Computed values

Task: estimate the GGA-PBE result for a 2D slab of RhIrAs$_{2}$I$_{2}$ (remark: doubtful: the cell and its end members may not have kept one structure).
Answer: ΔE$_{mix}$ vs. isostructural 2D RhAsI and 2D IrAsI -8.419 meV/atom